Computed values

Within RPBE ΔSCF on r2SCAN+rVV10 geometries, a surface Ti atom (bonded to 2 O and 3 N, and to O of the adsorbate; 1.1 Å below the adsorbate-free surface's top heavy atom; one of 2 alike) beside adsorbed atomic O on O-terminated TiN(111) (1 ML of O on the sites of the next N layer, with H on one third of the O atoms) (adsorption density 1.08 nm⁻²) (remark: its lab check passed, but had no case like this; an idealized termination; its calibration, in a metal, may not carry over; a bond of the surface opens) is found to have a Ti 2p3/2 BE (vs. EF, one-point calibration to experiment) of 455.12 eV.